Simulation summary

Task: estimate the BSE on r²SCAN result for ThP₂S₆ (P4₂/m).
Answer: linear dichroism of the S K edge 0.35 Mb and depth of the S K edge's first peak under the conduction band by the Bethe-Salpeter equation 1.1 eV

Q: What does BSE on r²SCAN give for W₃MoS₈ (P-6m2)?
A: The linear dichroism of the S K edge is 0.36 Mb and the depth of the S K edge's first peak under the conduction band by the Bethe-Salpeter equation is 0.0 eV.

Q: What does BSE on r²SCAN give for Tm₂CdS₄ (Fd-3m)?
A: The linear dichroism of the S K edge is 0.00 Mb and the depth of the S K edge's first peak under the conduction band by the Bethe-Salpeter equation is -3.8 eV.

Task: estimate the BSE on r²SCAN result for In5P3S3 (Pmm2).
Answer: linear dichroism of the S K edge 0.20 Mb and depth of the S K edge's first peak under the conduction band by the Bethe-Salpeter equation -0.6 eV

Task: estimate the BSE on r²SCAN result for Au₂GaBS₄ (I-4).
Answer: linear dichroism of the S K edge 0.06 Mb and depth of the S K edge's first peak under the conduction band by the Bethe-Salpeter equation -1.0 eV

Task: estimate the BSE on r²SCAN result for Ag₂CdSnSeS₃ (P1).
Answer: linear dichroism of the S K edge 0.42 Mb and depth of the S K edge's first peak under the conduction band by the Bethe-Salpeter equation -0.2 eV

Q: What does BSE on r²SCAN give for CdInAsS (R3m)?
A: The linear dichroism of the S K edge is 0.06 Mb and the depth of the S K edge's first peak under the conduction band by the Bethe-Salpeter equation is -2.1 eV.

Q: What does BSE on r²SCAN give for LiAuS (Fddd)?
A: The linear dichroism of the S K edge is 0.12 Mb and the depth of the S K edge's first peak under the conduction band by the Bethe-Salpeter equation is -0.3 eV.